MoSi2 in I4/mmm, added W atom, having taken the site of one Mo, which it pushed off by DFT-r2SCAN -> μ(W) 0 μB, trace of the relaxation volume tensor 28.2 Å3, shortest W-Si interatomic distance 2.46 Å, shortest W-Mo interatomic distance 2.48 Å